[r2SCAN+rVV10 on rev-vdW-DF2 geometries] bare (110) surface of RuAl, ordered monolayer of the phosphonic acid C2H7O3P (R-PO(OH)2 → RPO3H* + ½ H2, R = ethyl) (remark: not checked against measurements; r2SCAN+rVV10's magnetism here may be an artefact; a small difference, which magnifies errors): reaction energy per added molecule (on going from 3.19 to 3.99 per nm², negative if favourable) = -2.3 eV
[optB88-vdW on rev-vdW-DF2 geometries] bare monoclinic WO3(001), ordered monolayer of the carboxylic acid C7HF5O2 (R-COOH → RCOO* + H*, R = pentafluorophenyl, H* on a surface anion) (remark: not checked against measurements; a small difference, which magnifies errors; at one density or more, protons moved, so the layer isn't quite the equation's product): reaction energy per added molecule (on going from 1.84 to 3.69 per nm², negative if favourable) = -1.8 eV
[rev-vdW-DF2] bare wurtzite ZnO(10-10), ordered monolayer of the carboxylic acid C11H5F17O2 (R-COOH → RCOO* + H*, R = 1H,1H,2H,2H-perfluorodecyl, H* on a surface anion) (remark: not checked against measurements; a small difference, which magnifies errors): reaction energy per added molecule (on going from 1.99 to 2.39 per nm², negative if favourable) = -3.2 eV, reaction energy per added molecule (on going from 2.39 to 2.98 per nm², negative if favourable) = -3.0 eV
[r2SCAN+rVV10 on rev-vdW-DF2 geometries] bare (101̄0) surface of AlN, ordered monolayer of C6H6O (R-OH → RO* + H*, R = phenyl, H* on a surface anion) (remark: not checked against measurements; a small difference, which magnifies errors): reaction energy per added molecule (on going from 2.59 to 3.24 per nm², negative if favourable) = -4.2 eV, reaction energy per added molecule (on going from 3.24 to 4.32 per nm², negative if favourable) = -2.5 eV
[rev-vdW-DF2] bare W(110), ordered monolayer of the phosphonic acid C18H39O3P (R-PO(OH)2 → RPO3H* + ½ H2, R = octadecyl) (remark: not checked against measurements; a small difference, which magnifies errors): reaction energy per added molecule (on going from 3.54 to 4.04 per nm², negative if favourable) = -4.7 eV, reaction energy per added molecule (on going from 4.04 to 4.72 per nm², negative if favourable) = -5.0 eV
[r2SCAN+rVV10 on rev-vdW-DF2 geometries] bare tetragonal SrTiO3(001), SrO-ended, ordered monolayer of the phosphonic acid C18H39O3P (R-PO(OH)2 → RPO3H* + H*, R = octadecyl, H* on a surface anion) (remark: not checked against measurements; a small difference, which magnifies errors; at one density or more, protons moved, so the layer isn't quite the equation's product; at one density or more, includes a rearrangement of the surface): reaction energy per added molecule (on going from 2.20 to 3.30 per nm², negative if favourable) = -4.5 eV, reaction energy per added molecule (on going from 3.30 to 4.95 per nm², negative if favourable) = -3.7 eV
[optB88-vdW on rev-vdW-DF2 geometries] clean Ir(111) single-crystal surface, ordered monolayer of the carboxylic acid C7HF5O2 (R-COOH → RCOO* + ½ H2, R = pentafluorophenyl) (remark: not checked against measurements; a thicker slab probably binds a little more strongly; a small difference, which magnifies errors): reaction energy per added molecule (on going from 2.62 to 3.14 per nm², negative if favourable) = -2.1 eV, reaction energy per added molecule (on going from 3.14 to 3.93 per nm², negative if favourable) = -2.2 eV
[optB88-vdW on rev-vdW-DF2 geometries] clean Ru(0001) single-crystal surface, ordered monolayer of the thiol C18H38S (R-SH → RS* + ½ H2, R = octadecyl) (remark: not checked against measurements; a small difference, which magnifies errors): reaction energy per added molecule (on going from 3.97 to 4.54 per nm², negative if favourable) = -4.1 eV, reaction energy per added molecule (on going from 4.54 to 5.29 per nm², negative if favourable) = -3.0 eV
[r2SCAN+rVV10 on rev-vdW-DF2 geometries] bare (100) surface of TiN, ordered monolayer of the carboxylic acid C12H22O2 (R-COOH → RCOO* + ½ H2, R = undec-10-enyl) (remark: not checked against measurements; a small difference, which magnifies errors): reaction energy per added molecule (on going from 3.20 to 3.74 per nm², negative if favourable) = -4.3 eV, reaction energy per added molecule (on going from 3.74 to 4.48 per nm², negative if favourable) = -3.4 eV
[optB88-vdW on rev-vdW-DF2 geometries] clean Al(111) single-crystal surface, ordered monolayer of the carboxylic acid C13H23F3O2 (R-COOH → RCOO* + ½ H2, R = 12,12,12-trifluorododecyl) (remark: not checked against measurements; a thicker slab binds a little more weakly; a small difference, which magnifies errors): reaction energy per added molecule (on going from 3.63 to 4.15 per nm², negative if favourable) = -3.4 eV, reaction energy per added molecule (on going from 4.15 to 4.84 per nm², negative if favourable) = -3.1 eV
[BEEF-vdW on rev-vdW-DF2 geometries] pristine (010) surface of β-Ga₂O₃, ordered monolayer of the sulfonic acid C18H38O3S (R-SO3H → RSO3* + H*, R = octadecyl, H* on a surface anion) (remark: not checked against measurements; the uncoated surface has a lower, rebuilt form; a small difference, which magnifies errors): reaction energy per added molecule (on going from 1.46 to 2.91 per nm², negative if favourable) = -3.3 eV, reaction energy per added molecule (on going from 2.91 to 4.37 per nm², negative if favourable) = -2.9 eV
[optB88-vdW on rev-vdW-DF2 geometries] pristine (110) surface of rutile GeO₂, ordered monolayer of the alcohol C18H38O (R-OH → RO* + H*, R = octadecyl, H* on a surface anion) (remark: not checked against measurements; sensitive to the slab's thickness; a small difference, which magnifies errors; at one density or more, protons moved, so the layer isn't quite the equation's product): reaction energy per added molecule (on going from 2.80 to 3.74 per nm², negative if favourable) = -3.5 eV, reaction energy per added molecule (on going from 3.74 to 4.20 per nm², negative if favourable) = -1.9 eV
[optB88-vdW on rev-vdW-DF2 geometries] clean Ag(111) single-crystal surface, ordered monolayer of the phosphonic acid C12H27O3P (R-PO(OH)2 → RPO3* + H2, R = dodecyl) (remark: not checked against measurements; a small difference, which magnifies errors): reaction energy per added molecule (on going from 3.47 to 3.97 per nm², negative if favourable) = 0.3 eV, reaction energy per added molecule (on going from 3.97 to 4.63 per nm², negative if favourable) = -0.6 eV
[optB88-vdW on rev-vdW-DF2 geometries] bare WC(0001), ending in W, ordered monolayer of the thiol C6H6S (R-SH → RS* + ½ H2, R = phenyl) (remark: not checked against measurements; a small difference, which magnifies errors; at one density or more, a ring has leant over, and binds through its carbons): reaction energy per added molecule (on going from 3.42 to 3.90 per nm², negative if favourable) = -4.0 eV, reaction energy per added molecule (on going from 3.90 to 4.55 per nm², negative if favourable) = -1.8 eV
[rev-vdW-DF2] pristine (110) surface of rutile TiO₂, ordered monolayer of the carboxylic acid C7H5F9O2 (R-COOH → RCOO* + H*, R = 1H,1H,2H,2H-perfluorohexyl, H* on a surface anion) (remark: not checked against measurements; sensitive to the slab's thickness; a small difference, which magnifies errors): reaction energy per added molecule (on going from 2.09 to 2.61 per nm², negative if favourable) = -2.0 eV
[BEEF-vdW on rev-vdW-DF2 geometries] (0001)-oriented α-Al₂O₃ with a hydroxylated surface (15.3 bridging OH sites/nm²), ordered monolayer of the silanetriol C11H24O3Si (O-H* + R-Si(OH)3 → O-Si(OH)2R* + H2O, R = undec-10-enyl) (remark: not checked against measurements; the silanes aren't cross-linked; a small difference, which magnifies errors): reaction energy per added molecule (on going from 3.41 to 5.11 per nm², negative if favourable) = 0.6 eV